DFT results

1. [Ga(C10H8N2)(H2O)4]³⁺(aq), octahedral, singlet, ligand bound by 2 ring N; ligand, in any protonation state: 2,2′-bipyridine: B3LYP-D4/C-PCM with no outer waters shortest bond length from Ga to the ligand's ring N 2.019 Å, longest bond length from Ga to the ligand's ring N 2.027 Å, shortest Ga–OH2 bond length 2.020 Å, d_max(Ga–OH2) 2.040 Å